Simulation summary

cristobalite-like GeSe2 [I-42d], (110) surface plane, 6.1 Å film; PET-OMat-S (machine-learned potential); γ_surf: 0.37 J/m2
Au3In2Bi [C2/m], (010) surface plane, 5.4 Å film; PBE; E_vac − E_F: 4.21 eV
Mg2PbO4 [Fd-3m]; LDA; Poisson's ratio (Voigt–Reuss–Hill average): 0.302; polycrystalline longitudinal sound velocity: 5.956 km/s; speed of sound (shear waves, polycrystal): 3.172 km/s; elastic Debye temperature θ_D: 467.5 K
MoNi, (101)-oriented slab, about 11 Å thick ({111} on the underlying cubic axes), with Co for the outermost Ni; PBEsol; E_vac − E_F: 5.10 eV
Mo2N [R-3m], (11-20) surface plane, 5.8 Å film; RPBE; electronic density of states near the Fermi level (within about 0.2 eV): 0.693 states/eV per atom
TiTaO4 [I4_1md], (110) surface plane, 4.8 Å film; r2SCAN; electron affinity: 4.05 eV
ordered Ta1.5Nb0.5O5 [Pmm2], Re replacing Ta (Re_Ta) (7-fold site), 1 in 6; HSEsol (remark: doubtful: the moment doesn't fit the electron count, so bands are partly filled on this k-mesh); net μ_spin per cell: 1 μB; maximum spin magnetic moment on a single atom: 0.825 μB
GeBi2Te4, S substituting for Te (next to 3 Bi) in a sheet, 1 in 16; PBE; ΔE_sub: -0.12 eV
Nb2WRuN3 [Imm2], (100) surface plane, 10.5 Å film; PBE; E_vac − E_F: 3.69 eV
Co2ZrSi2 [I4/mmm], neutral Co vacancy (V_Co), 25-atom cell; PBEsol; mean outward relaxation of the nearest neighbours around the defect: -0.251 Å; largest displacement magnitude among host-lattice atoms: 0.253 Å
In6PAs3Sb2 [P3m1]; PBE; elastic constant C33: 78.26 GPa; elastic constant C44: 30.33 GPa
NbTaC [P3m1], (11-20) surface plane, 6.3 Å film; LDA; E_vac − E_F: 3.79 eV